Q: What does r2SCAN+rVV10 give for the band of the torsion of OH bonded to Si (one mode per cell) at the reacting site after the step O-H* + SiMe3(OMe) → O-SiMe2(OMe)* + CH4 on hydroxylated α-cristobalite SiO2(101) (single silanols, 4.9 OH/nm²) (1.6 nm² cell) (remark: not checked against measurements; the product may have lower forms; less sure, as it couples to atoms that were held)?
A: The infrared intensity (per cell, field normal to the surface) is 5.7 km/mol.